DFT results

At the ωB97M-V//ωB97X-D3(BJ) level, the product complex of the gas-phase ligand exchange Co(CH2CHCH2)(CO)3 + SiH2Cl2 → CoH(CO)3 + SiHCl2CH2CHCH2 (singlet) (remark: not checked against measurements) shows a relative enthalpy at 298 K (vs. separated reactants) of -44.6 kJ mol⁻¹. According to ωB97M-V//ωB97X-D3(BJ), the reactant complex of the gas-phase reaction HN(CH3)2 + Si(OH)3(Si(OH)3) → SiH(OH)3 + Si(OH)3(N(CH3)2) (singlet; second reactant: a molecular model of an oxygen vacancy, which is an Si-Si bond; surface modeled: silica) (remark: not checked against measurements) has a relative enthalpy at 298 K (vs. separated reactants) of -47.3 kJ mol⁻¹. According to PBE0-D3(BJ)//ωB97X-D3(BJ), the reactant complex of the gas-phase reaction Ru(cyclo[CHCHCHCHN])(EtCp) + SiF(OSiH3)3 → Ru(EtCp)F + Si(OSiH3)3(cyclo[NCHCHCHCH]) (singlet; second reactant: a molecular model of a fluoride; surface modeled: silica) (remark: not checked against measurements) has a relative enthalpy at 298 K (vs. separated reactants) of -34.8 kJ mol⁻¹. According to PW6B95-D3(BJ)//ωB97X-D3(BJ), the gas-phase IrCl3 + Al(CH3)3 ligand-exchange product complex before dissociation into Ir(CH3)Cl2 and Al(CH3)2Cl (in the S = 1 spin state) (remark: not checked against measurements; strong spin-orbit coupling is left out) has a relative enthalpy at 298 K (vs. separated reactants) of -274.6 kJ mol⁻¹.